reaction Ru(Me-amd)* → Ru(CH3NC(CH2)NCH3)* + H* on Ru(10-11), Me-amd: N,N'-dimethylacetamidinate by RPBE//rev-vdW-DF2 => activation energy (Ea) relative to the adsorbed reactant state 0.39 eV
SiH2I2* → SiHI2* + H* on Mo(111) by rev-vdW-DF2 (remark: this method missed its lab check; the path may rise further; it probably has a faster way to split; only an estimate, as no saddle converged) => activation energy (Ea) relative to the adsorbed reactant state 0.51 eV, transition-state energy referenced to the vapor-phase reactant -0.76 eV